When ZrVZn4 (F-43m) is calculated with r2SCAN, the plasma energy is 2.34 eV, the Fermi velocity vF (rms) is 3.06 ×10⁵ m/s, the ρλ is 29.0 ×10⁻¹⁶ Ω m² and the charge-current spin polarization Pj is -51 %. When TaPdAu2 (P21/m) is calculated with r2SCAN, the plasma energy is 2.94 eV, the Fermi velocity vF (rms) is 3.64 ×10⁵ m/s, the ρλ is 23.1 ×10⁻¹⁶ Ω m², the ωp,min is 2.68 eV, the Drude plasma energy (maximum over directions) is 3.17 eV and the ρλ along the most favorable axis is 19.2 ×10⁻¹⁶ Ω m².